{"compound": "GaAs (F-43m) with Sn on 1.56% of the As sites (3.4×10²⁰ cm⁻³)", "system": "periodic array of neutral dopants, at the undoped r2SCAN lattice, no spin-orbit coupling", "method": "LAK on r2SCAN geometries", "remark": "not checked against measurements; its carriers are neither clearly free nor bound; the valence band edge is ill-defined", "theoretical mean energy of the impurity band in the gap (above the valence band edge) [eV]": 0.08, "theoretical bottom of the impurity band in the gap (above the valence band edge) [eV]": 0.03, "theoretical top of the impurity band in the gap (above the valence band edge) [eV]": 0.19, "filling of the impurity band in the gap [%]": 72, "share on Sn of the impurity band in the gap [%]": 16, "share on Sn's neighbors of the impurity band in the gap [%]": 14}
{"compound": "Hf substituting for one Zr atom at a depth of 4.3 Å in Si-terminated ZrSi₂(021)", "system": "axes labelled so that c < a < b", "method": "r2SCAN+rVV10 on rescaled rev-vdW-DF2 geometries", "remark": "the same calculation in rev-vdW-DF2 missed its lab check on pure metals", "substitution energy (Hf taken from solid Hf, Zr returned to solid Zr) [eV]": 0.28, "segregation energy (from the like site 4.6 Å deep, negative if this site is favored) [eV]": 0.01}
{"compound": "BN", "space_group": "F-43m, cubic", "system": "N substituting for B at an undissociated screw dislocation, Burgers vector 1/2⟨110⟩, line along ⟨110⟩, lowest-energy core found, one defect per 10.2 Å of dislocation line", "method": "HSE06 on r2SCAN geometries", "remark": "the same calculation in r2SCAN missed its lab check in Si", "binding energy to the dislocation (positive if they attract, Fermi level at mid-gap, charge -1 at the core and 0 in the bulk) [eV]": 4.39, "binding energy to the dislocation (positive if they attract, charge 0) [eV]": 4.21, "binding energy to the dislocation (positive if they attract, charge -1) [eV]": 6.31, "binding energy to the dislocation (positive if they attract, charge -2) [eV]": 7.64}
{"compound": "Au_4/(2×1)-O/W(110) (θ_O = 0.5 ML, O at 3-fold hollow sites)", "system": "best structure from the search, no reaction with the substrate", "method": "RPBE", "remark": "the same calculation in r2SCAN+rVV10 missed its lab check; a larger cell may hold a lower, longer shape; a cluster changed between flat and heaped in this method; the flat form isn't level", "binding energy per atom against isolated adatoms (positive if bound) [eV]": 0.01, "energy to detach one atom as an isolated adatom [eV]": -0.16, "energy per atom relative to the bulk metal [eV]": 0.07, "binding energy per atom against free atoms (positive if bound) [eV]": 2.38, "energy to split into adsorbed clusters of 2 and 2 atoms [eV]": -0.07}
{"compound": "amorphous HfO2 with 6.7 F per nm²", "system": "Si atom (bonded to 2 N and 2 C) of intact adsorbed SiMe2(NMe2)2, coverage 0.84 per nm²", "method": "r2SCAN+rVV10", "remark": "one small patch, and a learned potential made the glass; the surface is metastable, as it has a lower form", "bond length Si-N [Å]": 1.81, "shortest bond length Si-C [Å]": 1.86, "longest bond length Si-C [Å]": 1.87, "height above the adsorbate-free surface's top heavy atom [Å]": 0.1}
{"compound": "a shorted capacitor of polar (Pca21) Hf0.5Zr0.5O2 (111) between Rh(111) electrodes", "system": "6 cation planes thick, ordered alloy, fcc Rh strained to fit the film, abrupt single-domain model, polarization counted from cubic fluorite, with 1/2 O removed and 1/2 N added for each outermost cation at its top interface", "method": "PBEsol on r2SCAN+rVV10 geometries", "remark": "not checked against measurements", "difference between the polarities in the two interfaces' mean electron barrier (polarized up minus down) [eV]": -0.14, "energy difference between the polarities (polarized up minus down) [J/m²]": -0.05}
{"compound": "boron substituting for carbon with added hydrogen close to the interface of SiO₂ with the (0001) and (000-1) faces of 4H-SiC", "system": "depth 3.8 Å in the 4H-SiC, SiO₂ on Si-face (0001), interface 1", "method": "r2SCAN meta-GGA", "remark": "one site in one model; not checked against measurements", "passivation reaction energy (negative if exothermic) exchanging atoms with H2 molecules (Fermi level at mid-gap of 4H-SiC) [eV]": 0.63}
{"compound": "gas-phase dissociative electron attachment e⁻ + P(NH2)(NHtBu)2 → P(NHtBu)2 + NH2⁻", "method": "PBE0-D3(BJ)//ωB97X-D3(BJ)", "remark": "not checked against measurements", "thermochemical threshold energy at 0 K [eV]": 2.76}
{"compound": "clean Rh(111) surface", "system": "band of the symmetric Rh-O stretch of O bonded to three Rh (one mode per cell) at the reacting site after the step OMe* → O* + CH3* (earlier: OMe is adsorbed alone), 1.0 nm² supercell", "method": "rev-vdW-DF2", "remark": "the product may have lower forms", "mean length of the stretching bonds [Å]": 2.000}
{"compound": "amorphous In-Zn oxide (In:Zn = 1:2)", "system": "O atom (bonded to 2 In and 2 Zn; 2.52 Å from the defect) at an O vacancy (charge +2; the missing O was bonded to 2 In and 2 Zn; nearest metals In at 2.2 Å, Zn at 2.2 Å, In at 2.3 Å, Zn at 2.8 Å and Zn at 3.4 Å)", "method": "LAK on r2SCAN geometries", "remark": "such values missed their lab check; a learned potential made the glass", "quadrupole coupling C_Q of ¹⁷O [MHz]": -2.49}
{"compound": "a-In-Ga-O (cation ratio In:Ga = 1:1)", "system": "O atom (bonded to 3 In and 1 Ga; to 2 In and 1 Ga without the defect; 3.05 Å from the defect) at an O vacancy with one H 3.4 Å away (charge -1; as H on metal; the missing O was bonded to 3 In and 1 Ga; the metals nearest to the vacant site are In at 1.5 Å, In at 2.0 Å, Ga at 2.2 Å, In at 3.3 Å and Ga at 3.6 Å)", "method": "HSE06 on r2SCAN geometries", "remark": "such values missed their lab check; a learned potential made the glass; metals trap two of the electrons, and in HSE06 such forms are almost never as stable as charge +1", "quadrupole coupling C_Q of ¹⁷O [MHz]": -2.18}
{"compound": "amorphous In-Ga-Zn oxide (In:Ga:Zn = 1:1:2)", "system": "Zn atom (bonded to 4 O; 3.40 Å from the defect) at an O vacancy with one H 3.4 Å away (charge -1; as H on metal; the missing O was bonded to 1 Ga and 3 Zn; the metals nearest to the vacant site are Zn at 1.5 Å, Ga at 1.6 Å, Zn at 2.8 Å, Zn at 3.3 Å and Zn at 3.4 Å)", "method": "r2SCAN meta-GGA", "remark": "such values missed their lab check; a learned potential made the glass; metals trap two of the electrons, and in HSE06 such forms are almost never as stable as charge +1", "quadrupole coupling C_Q of ⁶⁷Zn [MHz]": 34.4, "field-gradient asymmetry η": 0.59}